[DD-PBE0 on HSE06 geometries] baddeleyite-type HfO₂, copper in an interstitial position, charge 0, spin 1/2, about C1 symmetry, nucleus: Hf with 7 O at 2.08 to 2.30 Å and 1 Cu at 2.57 Å, 2.57 Å from the atom with the most spin (remark: hardly checked against measurements for such a metal; this charge is never the stable one; the orbital term is left out, and may be large; the isotropic part lacks core polarization): isotropic component of the ¹⁷⁷Hf hyperfine tensor = 25.5 MHz, axial part (A∥ − A_iso)/2 of the ¹⁷⁷Hf hyperfine tensor = 8.16 MHz